DFT results

At the r2SCAN-D4//PBE0-D3(BJ) level, the gas-phase reaction W(NEtMe)5 → W(NHMe)(NEtMe)4 + C2H4 (remark: not checked against measurements) shows a ΔH_298K for the reaction of 74.4 kJ/mol.
At the CCSD(T)//PBE0-D3(BJ) level, the gas-phase reaction VMe4 + NH3 → VMe3(NH2) + CH4 (remark: not checked against measurements) shows a ΔH_298K for the reaction of -117.0 kJ/mol.
According to ωB97M-V//PBE0-D3(BJ), the gas-phase reaction In(NMe2)3 + NH3 → In(NH2)(NMe2)2 + HNMe2 (remark: not checked against measurements) has a ΔH_298K for the reaction of -6.3 kJ/mol, a Δ_rG (298 K, 1 bar) of -20 kJ/mol, a Δ_rG (500 K, 1 bar) of -30 kJ/mol and a Δ_rG (700 K, 1 bar) of -41 kJ/mol.
According to PBE0-D3(BJ)//ωB97X-D3(BJ), the gas-phase ligand exchange SiH3N(CH3)2 + Al(N(CH3)2)3 → SiH2(N(CH3)2)2 + AlH(N(CH3)2)2 (remark: not checked against measurements) has a 298 K reaction enthalpy of 4.6 kJ/mol.
According to ωB97M-V//PBE0-D3(BJ), the gas-phase reaction MoCpEt(CO)3 + NH3 → MoCp(NH2)(CO)3 + C2H6 (remark: not checked against measurements) has a ΔH_298K for the reaction of -3.6 kJ/mol, a Δ_rG (298 K, 1 bar) of -6 kJ/mol, a Δ_rG (500 K, 1 bar) of -8 kJ/mol and a Δ_rG (700 K, 1 bar) of -11 kJ/mol.
According to PBE0-D3(BJ), the gas-phase reaction Ir(C5Me5)(CO)2 + H2 → IrH(CO)2 + C5Me5H (remark: not checked against measurements) has a ΔH_298K for the reaction of 214.8 kJ/mol and an entropy change of the reaction at 298 K and 1 bar of 79 J/(mol K).
According to ωB97M-V//ωB97X-D3(BJ), the gas-phase oxidative addition Rh(CH2CHCH2)(CO) + CH3CH2I → Rh(CH2CHCH2)(C2H5)I(CO) (remark: this method missed its lab check on transition metals' reaction enthalpies) has a 298 K reaction enthalpy of -134.4 kJ/mol, a reaction Gibbs energy Δ_rG at 100 °C and 1 bar of -65.7 kJ/mol, a reaction Gibbs energy Δ_rG at 200 °C and 1 bar of -46.9 kJ/mol, a reaction Gibbs energy Δ_rG at 300 °C and 1 bar of -28.3 kJ/mol and a reaction Gibbs energy Δ_rG at 400 °C and 1 bar of -9.8 kJ/mol.
According to PBE0-D3(BJ)//ωB97X-D3(BJ), the gas-phase addition VOCl3 + SiH4 → V(SiH3)(OH)Cl3 (remark: not checked against measurements; a species has a lower, rearranged form) has a 298 K reaction enthalpy of 73.0 kJ/mol.
At the r2SCAN-D4//PBE0-D3(BJ) level, the gas-phase reaction Zr(NiPr2)(OMe)3 → ZrH(OMe)3 + iPrN=CMe2 (remark: not checked against measurements) shows a ΔH_298K for the reaction of 165.6 kJ/mol.
According to CCSD(T)//PBE0-D3(BJ), the gas-phase reaction B(NEtMe)3 + NH3 → B(NH2)(NEtMe)2 + HNEtMe (remark: not checked against measurements) has a ΔH_298K for the reaction of 2.3 kJ/mol.
According to CCSD(T)//PBE0-D3(BJ), the gas-phase reaction AsH2(NHMe) → AsH3 + HN=CH2 (remark: not checked against measurements) has a ΔH_298K for the reaction of 67.5 kJ/mol.
At the r2SCAN-D4//PBE0-D3(BJ) level, the gas-phase reaction TiI4 + HF → TiFI3 + HI (remark: not checked against measurements) shows a ΔH_298K for the reaction of -34.9 kJ/mol.
According to ωB97M-V//PBE0-D3(BJ), the gas-phase reaction TaCl4(NiPr2) → TaHCl4 + iPrN=CMe2 (remark: not checked against measurements) has a ΔH_298K for the reaction of 183.3 kJ/mol, a Δ_rG (298 K, 1 bar) of 125 kJ/mol, a Δ_rG (500 K, 1 bar) of 84 kJ/mol and a Δ_rG (700 K, 1 bar) of 43 kJ/mol.
At the r2SCAN-D4//ωB97X-D3(BJ) level, the gas-phase silylation NbF5 + SiH4 → Nb(SiH3)F4 + HF (remark: not checked against measurements) shows a 298 K reaction enthalpy of 170.1 kJ/mol.
According to PBE0-D3(BJ), the gas-phase reaction WBr6 + NH3 → WBr5(NH2) + HBr (remark: not checked against measurements) has a ΔH_298K for the reaction of 9.4 kJ/mol and an entropy change of the reaction at 298 K and 1 bar of 16 J/(mol K).
According to PBE0-D3(BJ)//ωB97X-D3(BJ), the reaction AlCl3(g) + SiHCl3(g) → Al(SiCl3)Cl2(g) + HCl(g) (remark: not checked against measurements) has a 298 K reaction enthalpy of 133.0 kJ/mol.
At the CCSD(T)//PBE0-D3(BJ) level, the gas-phase reaction HMe-amd → CH3NHC(CH3)N + CH3 (HMe-amd: N,N'-dimethylacetamidine) shows a ΔH_298K of reaction of 317.9 kJ/mol.
At the ωB97M-V//ωB97X-D3(BJ) level, the reaction Al(C2H5)3(g) + SiH4(g) → Al(C2H5)2(SiH3)(g) + C2H6(g) (remark: not checked against measurements) shows a 298 K reaction enthalpy of -6.9 kJ/mol, a reaction Gibbs energy Δ_rG at 100 °C and 1 bar of -15.1 kJ/mol, a reaction Gibbs energy Δ_rG at 200 °C and 1 bar of -17.3 kJ/mol, a reaction Gibbs energy Δ_rG at 300 °C and 1 bar of -19.4 kJ/mol and a reaction Gibbs energy Δ_rG at 400 °C and 1 bar of -21.5 kJ/mol.
At the ωB97M-V//PBE0-D3(BJ) in PySCF level, the gas-phase reaction WOCl → WO + Cl (remark: spin-orbit coupling is treated only roughly; a ground state's spin is unsure) shows a ΔH_298K of reaction of 433.1 kJ/mol.
According to r2SCAN-D4//PBE0-D3(BJ), the gas-phase reaction Ru(EtCp)(dmpd) + H2 → Ru(dmpd)H + EtCpH (dmpd: 2,4-dimethylpentadienyl) (remark: not checked against measurements) has a ΔH_298K for the reaction of 286.7 kJ/mol.
At the r2SCAN-D4//PBE0-D3(BJ) level, the gas-phase reaction Cu(OEt) → CuH + MeCHO (remark: not checked against measurements) shows a ΔH_298K for the reaction of 57.4 kJ/mol.
At the PW6B95-D3(BJ)//ωB97X-D3(BJ) level, the gas-phase oxidative addition Ru(acac)2(CO) + NH3 → RuH(acac)2(NH2)(CO) (acac: acetylacetonate) (remark: the same calculation in ωB97M-V missed its lab check on transition metals' reaction enthalpies; a species has a lower, rearranged form; the path may end in a higher isomer of the product) shows a 298 K reaction enthalpy of 129.9 kJ/mol.
According to ωB97M-V//PBE0-D3(BJ), the gas-phase reaction Rh(iPr-amd)(CO)2 + H2 → RhH(CO)2 + HiPr-amd (iPr-amd: N,N'-diisopropylacetamidinato) (remark: not checked against measurements; unsure, as CCSD(T) disagrees) has a ΔH_298K for the reaction of 125.6 kJ/mol, a Δ_rG (298 K, 1 bar) of 100 kJ/mol, a Δ_rG (500 K, 1 bar) of 80 kJ/mol and a Δ_rG (700 K, 1 bar) of 62 kJ/mol.
According to PW6B95-D3(BJ)//ωB97X-D3(BJ), the gas-phase abstraction Ru(PhEt)(chd) + H → Ru(cyclo[C(CH2CH2)CHCHCHCHCH])(chd) + H2 (PhEt: ethylbenzene, chd: 1,3-cyclohexadiene) (remark: the same calculation in ωB97M-V missed its lab check on transition metals' reaction enthalpies) has a 298 K reaction enthalpy of -12.4 kJ/mol.
According to RPBE//PBE0-D3(BJ), the gas-phase reaction Al(CH3CH(CH2)CH3)2I → AlH(CH3CH(CH2)CH3)I + CH3C(CH2)CH3 (remark: the same calculation in ωB97M-V missed its lab check) has a ΔH_298K of reaction of 71.6 kJ/mol.
At the PBE0-D3(BJ) level, the gas-phase reaction CH3N(CH3)CHO → CH3N(CH3)CO + H (remark: not checked against measurements) shows a ΔH_298K of reaction of 381.5 kJ/mol and a Δ_rS(298 K, 1 bar) of 120 J/(mol K).
At the ωB97M(2)//PBE0-D3(BJ) level, the gas-phase reaction Al(N(CH3)2)3 → Al(N(CH3)2) + CH3N(CH3)N(CH3)CH3 (remark: not checked against measurements) shows a ΔH_298K of reaction of 347.1 kJ/mol.
At the r2SCAN-D4//ωB97X-D3(BJ) level, the gas-phase oxidative addition MoHCp(CO)2 + SiH4 → MoH2(SiH3)Cp(CO)2 (remark: the same calculation in ωB97M-V missed its lab check on transition metals' reaction enthalpies; the bond is only partly broken in the product) shows a 298 K reaction enthalpy of -147.9 kJ/mol.
According to PBE0-D3(BJ), the gas-phase reaction Ru(iPr-amd)2 + H2O → Ru(OH)(iPr-amd) + HiPr-amd (iPr-amd: N,N'-diisopropylacetamidinato) (remark: not checked against measurements) has a ΔH_298K for the reaction of 114.9 kJ/mol and an entropy change of the reaction at 298 K and 1 bar of 85 J/(mol K).
According to RPBE//PBE0-D3(BJ), the gas-phase reaction Al(EtCp)I2 → AlHI2 + cyclo[C(CHCH3)CHCHCHCH] (remark: not checked against measurements) has a ΔH_298K of reaction of 122.5 kJ/mol.
According to ωB97M(2)//PBE0-D3(BJ), the gas-phase reaction TiCpEt3 → TiCpHEt2 + C2H4 (remark: not checked against measurements) has a ΔH_298K for the reaction of 116.2 kJ/mol.
At the optB88-vdW//PBE0-D3(BJ) level, the gas-phase reaction Al(N(CH3)2)2(dmap) → Al(N(CH3)2)2 + dmap (dmap: 1-dimethylamino-2-propoxide) (remark: not checked against measurements) shows a ΔH_298K of reaction of 499.7 kJ/mol.